Simulation summary

Within r2SCAN meta-GGA, the (11-20) surface of Ir2RhCo3 in P3m1 (5.3 Å film) is found to have a density of electronic states g(E) within roughly 0.2 eV on either side of the Fermi level of 1.014 states/eV per atom, an electron spin polarization in an energy window around E_F of -23.58 % and a largest atomic spin magnetic moment of 2.158 μ_B. Within r2SCAN meta-GGA, hexagonal close-packed elemental tin (0001) (10.6 Å slab) is found to have a density of electronic states g(E) within roughly 0.2 eV on either side of the Fermi level of 0.582 states/eV per atom. The (100) surface of CaRuIrSi2 in I-4m2 (6.2 Å film) was studied in r2SCAN meta-GGA, where its density of electronic states g(E) within roughly 0.2 eV on either side of the Fermi level equals 0.571 states/eV per atom. A (110)-oriented film of indium monoantimonide (InSb) (about 8 Å thick, with nitrogen in place of the outermost antimony) was studied in DFT (PBEsol), where its density of electronic states g(E) within roughly 0.2 eV on either side of the Fermi level equals 0.857 states/eV per atom. Sc₂InS (11-20) in R-3m, No. 166 (7.1 Å slab) was studied in r2SCAN+D3(BJ), where its density of electronic states g(E) within roughly 0.2 eV on either side of the Fermi level equals 0.666 states/eV per atom. Within DFT (PBEsol), a (10-10) film of Sr2RhGa6 (about 10 Å thick (on the ordered crystal's own axes), with In for the outermost Ga) is found to have a density of electronic states g(E) within roughly 0.2 eV on either side of the Fermi level of 0.496 states/eV per atom. Within DFT-LDA, the (11-20) surface of VMo2CrN4 in P3m1 (5.5 Å film) is found to have a density of electronic states g(E) within roughly 0.2 eV on either side of the Fermi level of 0.697 states/eV per atom. Within r2SCAN meta-GGA, LaNiCu₂ (11-20) in R3m, No. 160 (8.2 Å slab) is found to have a density of electronic states g(E) within roughly 0.2 eV on either side of the Fermi level of 0.611 states/eV per atom. IrPtNi₃Al₅ (110) in P4mm, No. 99 (8.2 Å slab) was studied in r2SCAN meta-GGA, where its density of electronic states g(E) within roughly 0.2 eV on either side of the Fermi level equals 0.436 states/eV per atom. Within DFT-LDA, IrNiSi in P4/nmm, No. 129 is found to have a density of electronic states g(E) within roughly 0.2 eV on either side of the Fermi level of 0.783 states/eV per atom. Within DFT (PBEsol), BaAu₆Ge (11-20) in R-3m, No. 166 (10.2 Å slab) is found to have a density of electronic states g(E) within roughly 0.2 eV on either side of the Fermi level of 0.304 states/eV per atom. LaScNi₂Si₂ (11-20) in P-3m1, No. 164 (6.2 Å slab) was studied in EV93, where its density of electronic states g(E) within roughly 0.2 eV on either side of the Fermi level equals 0.839 states/eV per atom.